When Cu$_{3}$Nb$_{2}$O$_{8}$ (001) (P-1) (slab thickness = 5.8 Å) is calculated with PBEsol (remark: not the ground state), the density of states within about 0.2 eV of the Fermi level is 0.294 states/eV per atom, the spin polarisation near the Fermi level is -94.10 % and the largest spin moment on one atom is 0.381 μB.
We ran r2SCAN on sulfur at the oxygen position (next to 1 Ti) in K$_{2}$Ti$_{2}$O$_{5}$ (C2/m) (1-in-20 replacement) and found that its lattice constant a is 11.36 Å, its lattice constant b is 3.765 Å, its lattice constant c is 6.869 Å, its mean distance from the doped site to its nearest neighbour is 2.194 Å and its change in volume per atom is 3.516 %.
When the (010) surface of BaAu2SnS4 (I222) (3.8 Å film) is calculated with HISS (remark: doubtful: it includes the strain energy of another functional's geometry), the surface energy is 0.2 J/m².
We ran MS-PBEl on the (010) surface of Sc3NiZn2 (Cmmm) (13.7 Å film) (remark: doubtful: it includes the strain energy of another functional's geometry) and found that its surface energy is 1.4 J/m².
We ran PBEsol on Ta$_{2}$WMo$_{3}$N$_{4}$ (P4mm) and found that its volume is 11 Å³ per atom.
We ran r2SCAN on tungsten at the scandium position in ScSi$_{2}$ (C2/c) (1-in-16 replacement) and found that its lattice constant a is 5.198 Å, its lattice constant b is 5.198 Å, its lattice constant c is 14.95 Å, its mean distance from the doped site to its 10 nearest neighbours is 2.734 Å and its change in volume per atom is -1.934 %.
When Li$_{3}$Al$_{2}$GaO$_{6}$ (Cm) is calculated with PBEsol, the shear modulus (Hill average) is 43.44 GPa, the Young's modulus (Hill average) is 111.9 GPa, the highest zone-centre vibration of the computed cell is 869.6 cm⁻¹, the energy of mixing from LiAlO2 and LiGaO2 in the R3m structure is -2.357 meV/atom, the Poisson's ratio (Hill average) is 0.288 and the longitudinal speed of sound in a polycrystal is 6.723 km/s.
When a neutral rhodium antisite on the platinum site in YRhPtSi$_{2}$ (I-4m2) (25-atom supercell, elemental reference states) is calculated with PBEsol, the formation energy is -0.2 eV.
When tetragonal Cr$_{2}$B is calculated with r²SCAN-L, the density of states within about 0.4 eV of the Fermi level is 0.825 states/eV per atom.
When ordered PbSe$_{0.5}$Te$_{0.5}$ (100) (Pmn2$_{1}$) (slab thickness = 11.1 Å) is calculated with SevenNet-l3i5 (machine-learned potential), the surface energy is 0.3 J/m².
When Mg$_{3}$BePo$_{4}$ (P-43m) is calculated with r2SCAN, the hole mass (harmonic mean over directions) is 0.283 m_e, the shear modulus (Hill average) is 14.58 GPa, the Young's modulus (Hill average) is 38.52 GPa, the energy of mixing from BePo and MgPo in the F-43m structure is 35.52 meV/atom, the Poisson's ratio (Hill average) is 0.321 and the longitudinal speed of sound in a polycrystal is 3.131 km/s.
We ran HSE06 on Hf2Pt12AlGa (I4/mmm) and found that its formation energy is -1.0 eV per atom.